Crystal; Case; Theory; Remark; Distance from the attacked S to the leaving S [Å]; Distance from the attacked S to the molecule's Cl [Å]; Distance from the molecule's Cl to the transferred H [Å]; Distance from the leaving S to the transferred H [Å]
GeS₂ (amorphous); reaction S-S + HCl → S-Cl + H-S of one molecule with one S-S bond, at one 2.06 Å bond picked as typical, with the attacked S bonded to 1 S and 1 Ge, and the leaving S to 1 S and 1 Ge at an angle of 94° to the bond, in the product; r²SCAN+rVV10; a learned potential made the glass; 2.81; 2.09; 5.14; 1.35